Simulation summary

r²SCAN+rVV10 predicts that the reaction O-H* + Ti(NMe2)4 → O-Ti(NMe2)3* + HNMe2 (first ligand exchange) on hydroxylated hexagonal La2O3(0001) at a coverage of 10.0 OH per nm² (1.20 nm² cell) has a zero-point correction to the activation barrier (from the adsorbed state) of -0.12 eV, a zero-point correction to the transition-state energy (relative to the separated reactants) of -0.06 eV, a zero-point correction to the adsorption energy before reaction of 0.05 eV and a zero-point correction to the reaction energy (from the separated reactants to the separated products) of 0.05 eV.
HISS gives Si dangling bond back-bonded to two N and one O near the Si4O5N2/Si(001) interface (1.9 Å into the amorphous Si4O5N2 from interface 1, total charge +1, reaction: Si-H → bare Si + H on a nearby anion) (remark: one path at one site in one model; not checked against measurements) an energy of the final state relative to the neutral passivated site alone and a hole at the valence edge of Si of 2.48 eV.